First-principles data

[ωB97X-D3(BJ)] gaseous GeCl3(OH)⁺, doublet, cation of: trichloro(hydroxy)germane: largest Cl-Ge-O angle = 121 degrees
[ωB97X-D3(BJ)] gaseous GeCl3(OEt)⁺, doublet, cation of: trichloro(ethoxy)germane (remark: the ion is at best metastable): largest Cl-Ge-O angle = 105 degrees
[ωB97X-D3(BJ)] gaseous GeCl3(OtBu)⁺, doublet, cation of: (tert-butoxy)trichlorogermane (remark: the ion is at best metastable): largest Cl-Ge-O angle = 107 degrees